First-principles data

An O_As-S_As pair in zinc-blende gallium arsenide (#216) (charge +1, spin 1/2, about Cs symmetry, nucleus: As with 4 Ga at 2.44 to 2.48 Å, 2.48 Å from the atom with the most spin, mean of 2 alike) was studied in HSE06 (remark: this charge is never the stable one; the isotropic part lacks core polarization; in a test radical the isotropic part was over 25% off the all-electron value), where its principal ⁷⁵As hyperfine value (smallest in size) equals 89.3 MHz, its principal ⁷⁵As hyperfine value (middle in size) equals 93.5 MHz and its principal ⁷⁵As hyperfine value (largest in size) equals 178 MHz.